Simulation summary

Formula  Space group  Functional  Result
BaSrAu2As2  P-3m1  r2SCAN+rVV10  mean Bader basin volume V_Bader of Ba 26.1 Å3; mean Bader basin volume V_Bader of Sr 18.6 Å3; mean Bader basin volume V_Bader of Au 27.4 Å3; mean Bader basin volume V_Bader of As 27.1 Å3
monoclinic La4SbAs2Se  #10  r2SCAN+rVV10  mean Bader basin volume V_Bader of La 23.5 Å3; mean Bader basin volume V_Bader of Sb 42.2 Å3; mean Bader basin volume V_Bader of As 35.9 Å3; mean Bader basin volume V_Bader of Se 35.5 Å3
AcPdSb  P63/mmc  r2SCAN+rVV10  mean Bader basin volume V_Bader of Ac 25.7 Å3; mean Bader basin volume V_Bader of Pd 24.5 Å3; mean Bader basin volume V_Bader of Sb 31.1 Å3
Na3Cd2Cl7  Cmc21  r2SCAN  mean Bader basin volume V_Bader of Na 9.8 Å3; mean Bader basin volume V_Bader of Cd 15.9 Å3; mean Bader basin volume V_Bader of Cl 32.4 Å3
orthorhombic calcium zinc tungsten nitride Ca2ZnWN4  #31  r2SCAN  mean Bader basin volume V_Bader of Ca 13.2 Å3; mean Bader basin volume V_Bader of Zn 12.3 Å3; mean Bader basin volume V_Bader of W 12.6 Å3; mean Bader basin volume V_Bader of N 17.4 Å3
orthorhombic ordered Cs0.75Rb0.25Au  #47  r2SCAN  mean Bader basin volume V_Bader of Cs 35.5 Å3; mean Bader basin volume V_Bader of Rb 28.2 Å3; mean Bader basin volume V_Bader of Au 42.1 Å3
hexagonal NH4Ti(C2O4)2·2H2O  #181  r2SCAN+U+rVV10  mean Bader basin volume V_Bader of N 15.5 Å3; mean Bader basin volume V_Bader of H 2.2 Å3; mean Bader basin volume V_Bader of Ti 8.5 Å3; mean Bader basin volume V_Bader of C 5.1 Å3; mean Bader basin volume V_Bader of O 16.0 Å3
orthorhombic Ca-Au-In compound CaAu5In2  #71  r2SCAN  mean Bader basin volume V_Bader of Ca 13.9 Å3; mean Bader basin volume V_Bader of Au 24.3 Å3; mean Bader basin volume V_Bader of In 19.3 Å3